First-principles data

(100) SnTaO3 surface [C2], 7.7 Å slab | DFT-HSE06 | ionization potential 5.9 eV
ordered Rb0.2K0.8F, thin film exposing the (110) face, thickness ≈ 11 Å, indexed as {321} in the underlying cubic cell, Na substituted for the outermost K | DFT-HSE06 | ionization potential 7.2 eV
(100) Zn3Se2Te surface [I-4m2], 8.2 Å slab | N12 | ionization potential 5.2 eV
(101) Cd2GeSe4 surface [I-42m], 21.0 Å slab | DFT-HSE06 | ionization potential 6.5 eV
La2PbI2 [P-3m1], 2D sheet, layer count 3 | HSE06+D3(BJ) | ionization potential 4.6 eV
InGaS2 [P21/m], (100) surface, 12.7 Å film | DFT-PBEsol | ionization potential 5.1 eV
(010) Mg2Zn2S3Te surface [Cm], 4.0 Å slab | HSE12 | ionization potential 7.0 eV
(100) ordered MgS0.5Se0.5 surface [Pmmn], 5.6 Å slab | TPSS | ionization potential 4.7 eV
(110) ZrSnS4 surface [Imma], 10.3 Å slab | DFT-PBEsol | ionization potential 6.2 eV
InGaTe2 [P-3m1], sheet, 1 layer | DFT (LDA) (remark: doubtful) | ionization potential 5.6 eV
(001) Ca2CdO3 surface [Immm], 10.0 Å slab | HISS | ionization potential 4.5 eV
(11-20) CaZrNi2Sb2 surface [R3m], 8.7 Å slab | DFT (LDA) | ionization potential 4.0 eV
(11-20) Al2BP2As surface [P3m1], 9.2 Å slab | TM | ionization potential 5.2 eV
(11-20) 3R-ScCuO2 surface, 4.8 Å slab | DFT (LDA) | ionization potential 4.4 eV
wolframite InTaO4 [P2/c], (001) surface, 5.2 Å film | DFT (LDA) | ionization potential 7.3 eV
Sr2AlGeAs [P21/m], (010) surface, 12.8 Å film | DFT-PBEsol | ionization potential 3.3 eV
(100) ordered InP0.2As0.8 surface [Imm2], 8.5 Å slab | r2SCAN+D3(BJ) | ionization potential 5.2 eV
PoBiBr [P3m1], 2D sheet, layer count 2 | DFT (LDA) (remark: doubtful) | ionization potential 4.7 eV
BaSiF6 [Fm-3m], (110) surface, 12.1 Å film | DFT (LDA) | ionization potential 7.7 eV
(11-20) SrCaZn2Si2 surface [P-3m1], 8.4 Å slab | DFT-r2SCAN | ionization potential 3.6 eV
(100) ordered GaAs0.8Sb0.2 surface [I-4m2], 4.1 Å slab | DFT-HSE06 | ionization potential 5.2 eV
(11-20) CsGeSbBr6 surface [P312], 10.8 Å slab | MGGAC | ionization potential 6.7 eV
(11-20) InGa3N2As2 surface [R3m], 5.4 Å slab | HSE12s+SOC | ionization potential 5.3 eV
(010) Hg2Zn3S2Te3 surface [Imm2], 6.4 Å slab | AM05 | ionization potential 4.6 eV
AgIBr2 [C2/m], (100) surface, 7.4 Å film | sX-LDA | ionization potential 6.6 eV
BaZnOS [Pca21], (100) surface, 12.5 Å film | HSEsol | ionization potential 4.9 eV
MgCd3S2Se2 [R3m], (11-20) surface, 10.5 Å film | HSE03 | ionization potential 6.3 eV
(100) CsAg3Se2 surface [C2/m], 22.8 Å slab | r2SCAN+rVV10 | ionization potential 3.9 eV
(100) CdHg2Te3 surface [I-4m2], 9.2 Å slab | HISS | ionization potential 5.7 eV
(010) InGaAl3Sb5 surface [Imm2], 8.8 Å slab | DFT-r2SCAN | ionization potential 4.9 eV
In7GaSe8 [Cm], sheet, 2 layers | rVV10 (remark: doubtful) | ionization potential 5.7 eV
(010) MgCdZn3Te5 surface [Cm], 8.8 Å slab | WC | ionization potential 5.4 eV